Relaxed structures from a DFT study of the aqueous cleavage of the Si-O bond of Si(OH)3-OSiH3 (a cluster model of SiO2) by HF2⁻; 4 further explicit waters

They can include metastable forms and fragments. Learned potentials proposed many of the starting structures.

An intermediate (2 F, 15 H, 8 O and 2 Si atoms, charge -1, singlet), relaxed in B3LYP-D4 in a continuum of water:
27
pbc="F F F"
O 1.211 0 -1.2
Si 1.039 -0.687 0.34
O 2.245 -1.674 0.965
O -0.32 -0.287 1.26
O 0.216 -2.094 -0.338
Si 0.534 -3.697 -0.334
F -2.364 1.403 -1.528
F 1.803 0.711 0.981
O -0.734 2.082 2.484
O -2.16 -1.383 -1.636
O 0.094 3.851 0.599
O -0.153 2.288 -1.569
H 0.878 -0.582 -1.899
H 2.935 -1.192 1.443
H -1.058 -0.903 1.153
H 0.562 -4.267 1.039
H -0.557 -4.37 -1.087
H 1.821 -4.023 -1.003
H -0.015 2.878 -0.775
H -0.611 1.198 2.048
H -1.687 2.154 2.646
H -2.211 -0.409 -1.576
H -1.323 -1.624 -1.181
H 1.013 4.077 0.807
H -0.196 3.243 1.329
H 0.43 1.494 -1.43
H -1.391 1.812 -1.538
